First-principles data

Q: What does GGA-PBE give for awaruite (FeNi3)?
A: The density of states within about 0.2 eV of the Fermi energy is 0.744 states/eV per atom, the average Fermi velocity is 3.280 10⁵ m/s, the spin polarization ratio near the Fermi energy is -59.58 % and the maximum local spin moment is 2.883 Bohr magnetons.
When it is measured, the ordered moment is 2.97 μB (Cu3Au type, for Fe, ordered, neutron diffraction).

Task: estimate the revPBE result for Ni2PdTiSi4 (space group Pm) ((001) plane strained biaxially by -1%).
Answer: density of states within about 0.2 eV of the Fermi energy 0.598 states/eV per atom, E_strained − E_unstrained 1.465 meV atom⁻¹ and mean in-plane stress σ∥ (positive = tensile) -1.550 GPa

Task: estimate the r²SCAN result for Sn2Mo3Hf3 (space group R32).
Answer: density of states within about 0.2 eV of the Fermi energy 0.910 states/eV per atom

Q: What does LDA give for ReMgSrBaO6 (space group F-43m)?
A: The density of states within about 0.2 eV of the Fermi energy is 0.502 states/eV per atom and the maximum local spin moment is 0.000 Bohr magnetons.

Q: What does GGA-PBE give for Cr2HF (space group P-4m2) (P = 1.5 GPa) (remark: not the ground state)?
A: The density of states within about 0.2 eV of the Fermi energy is 1.139 states/eV per atom, the average Fermi velocity is 1.541 10⁵ m/s, the spin polarization ratio near the Fermi energy is 62.57 % and the maximum local spin moment is 2.378 Bohr magnetons.

Q: What does GGA-PBEsol give for Be4CuAs3 (space group P-6m2)?
A: The density of states within about 0.2 eV of the Fermi energy is 0.330 states/eV per atom.

Q: What does GGA-PBE give for Fe2PtNi (space group P2/m) (+1.5% biaxial strain in the (001) plane)?
A: The density of states within about 0.2 eV of the Fermi energy is 0.952 states/eV per atom, the average Fermi velocity is 2.946 10⁵ m/s, the spin polarization ratio near the Fermi energy is -63.31 %, the maximum local spin moment is 2.839 Bohr magnetons, the E_strained − E_unstrained is 6.583 meV atom⁻¹ and the mean in-plane stress σ∥ (positive = tensile) is 5.245 GPa.

Q: What does GGA-PBE give for Al3PSb2 (space group I4/mmm)?
A: The density of states within about 0.2 eV of the Fermi energy is 0.458 states/eV per atom.

Q: What does rSCAN give for FeNi (space group C2/m)?
A: The density of states within about 0.2 eV of the Fermi energy is 0.799 states/eV per atom, the average Fermi velocity is 3.355 10⁵ m/s, the spin polarization ratio near the Fermi energy is -66.37 % and the maximum local spin moment is 2.908 Bohr magnetons.
Measurements on Fe0.5Ni0.5 (alloy, Fm-3m) find an ordered moment of 2.6 μB (for Fe, neutron diffraction and magnetometry).

Q: What does GGA-PBE give for TiNbCu4 (space group F-43m)?
A: The density of states within about 0.2 eV of the Fermi energy is 1.597 states/eV per atom.

Q: What does r²SCAN give for TlGaCr4C2 (space group P-6m2)?
A: The density of states within about 0.2 eV of the Fermi energy is 0.888 states/eV per atom.

Task: estimate the revPBE result for C15 Cr2Nb ((111) plane strained biaxially by -1%).
Answer: density of states within about 0.2 eV of the Fermi energy 1.103 states/eV per atom

Task: estimate the GGA-PBEsol result for PtPdGa2 (space group P4/mmm).
Answer: density of states within about 0.2 eV of the Fermi energy 0.347 states/eV per atom and average Fermi velocity 8.363 10⁵ m/s

Q: What does LDA (VWN) give for tungsten phosphide (space group Pnma) (lattice parameters set to FeP values)?
A: The density of states within about 0.2 eV of the Fermi energy is 0.316 states/eV per atom.

Q: What does r²SCAN give for Ag3Au3Sn2 (space group P-6m2)?
A: The density of states within about 0.2 eV of the Fermi energy is 0.257 states/eV per atom.

Q: What does optB86b-vdW give for WTaSe3Te (space group P3m1) (-1.6% uniaxial strain along [11-20])?
A: The density of states within about 0.2 eV of the Fermi energy is 0.652 states/eV per atom.

Q: What does LDA+SOC give for WHfS2Se2 (space group P3m1)?
A: The density of states within about 0.2 eV of the Fermi energy is 0.177 states/eV per atom.

Q: What does LDA+U give for Ba2FeTaO6 (space group P4/mmm) (+4.5% shear strain between [001] and [110])?
A: The density of states within about 0.2 eV of the Fermi energy is 0.045 states/eV per atom, the spin polarization ratio near the Fermi energy is 25.80 % and the maximum local spin moment is 4.136 Bohr magnetons.

Task: estimate the GGA-PBE result for TiHfN (space group Cmmm) ((010) plane strained biaxially by -2%).
Answer: density of states within about 0.2 eV of the Fermi energy 0.469 states/eV per atom, E_strained − E_unstrained 15.49 meV atom⁻¹ and mean in-plane stress σ∥ (positive = tensile) -8.968 GPa

Task: estimate the LDA+U result for TaTiO4 (space group Cmmm) (P = 2.5 GPa).
Answer: density of states within about 0.2 eV of the Fermi energy 0.460 states/eV per atom, spin polarization ratio near the Fermi energy 53.17 % and maximum local spin moment 0.411 Bohr magnetons

Task: estimate the GGA-PBE result for Sn2CSi (space group P3m1).
Answer: density of states within about 0.2 eV of the Fermi energy 0.160 states/eV per atom and average Fermi velocity 3.461 10⁵ m/s

Task: estimate the r2SCAN+rVV10 result for ordered NiSi0.25Ge0.75 (space group Pm).
Answer: density of states within about 0.2 eV of the Fermi energy 0.264 states/eV per atom

Q: What does MS2 give for WRuCN (space group Pmm2)?
A: The density of states within about 0.2 eV of the Fermi energy is 0.633 states/eV per atom and the average Fermi velocity is 3.137 10⁵ m/s.

Q: What does GGA-PBEsol give for NbRuO4 (space group Cmmm)?
A: The density of states within about 0.2 eV of the Fermi energy is 0.601 states/eV per atom, the spin polarization ratio near the Fermi energy is -42.15 % and the maximum local spin moment is 0.754 Bohr magnetons.

Q: What does GGA-PBEsol give for GaInNAs (space group R3m)?
A: The density of states within about 0.2 eV of the Fermi energy is 0.284 states/eV per atom.

Q: What does PW91 give for WTaO4 (space group Cmmm)?
A: The density of states within about 0.2 eV of the Fermi energy is 0.505 states/eV per atom.

Q: What does PBE+D3(BJ) give for VInSe4 (space group P2/m) (applied [001]–[010] shear of +1.5%)?
A: The density of states within about 0.2 eV of the Fermi energy is 0.547 states/eV per atom, the spin polarization ratio near the Fermi energy is 27.71 %, the maximum local spin moment is 0.587 Bohr magnetons, the E_strained − E_unstrained is 0.428 meV atom⁻¹ and the shear stress is 0.409 GPa.

Task: estimate the GGA-PBEsol result for Pd2IrCo2Si5 (space group P4mm) (P = 6 GPa).
Answer: density of states within about 0.2 eV of the Fermi energy 0.555 states/eV per atom

Q: What does r²SCAN give for ordered In0.5Al0.5Sb (space group Cm) (+1% equibiaxial strain in (100), other strain components zero)?
A: The density of states within about 0.2 eV of the Fermi energy is 0.418 states/eV per atom.

Task: estimate the GGA-PBE result for In2CdO4 (space group I4/mmm) (at 4 GPa).
Answer: density of states within about 0.2 eV of the Fermi energy 0.087 states/eV per atom

Task: estimate the GGA-PBEsol result for AlTiN2 (space group Pmmn).
Answer: density of states within about 0.2 eV of the Fermi energy 0.261 states/eV per atom

Q: What does GGA-PBEsol give for FeInNP (space group Pmm2) ((001) plane strained biaxially by +3%)?
A: The density of states within about 0.2 eV of the Fermi energy is 0.637 states/eV per atom, the average Fermi velocity is 3.322 10⁵ m/s, the E_strained − E_unstrained is 17.53 meV atom⁻¹ and the mean in-plane stress σ∥ (positive = tensile) is 5.850 GPa.